Simulation summary

NaTaN2 (space group No. 122) / HSE06 / unit-cell edge length a 5.343 Å / cell length c 8.790 Å / calculated density 6.139 g/cc / average nearest-neighbour interatomic distance 2.075 Å / minimum nearest-neighbour distance 1.933 Å
Ni7As2Te (space group No. 139), (100) face, 5.7 Å slab / GGA-PBEsol / E_vac − EF 4.71 eV
Cs3F2Cl (space group No. 164), (10-10) face, 15.2 Å slab / GGA-PBEsol / CBM depth below vacuum 1.24 eV
Ga8N3P3Sb2 (space group No. 8), substitutional Fe on the Ga site (Fe_Ga) (site 3 of 8), 12.5% Fe substitution / HSE06 / net spin magnetisation per cell 3.8 μB / highest spin moment of any atom 3.474 μB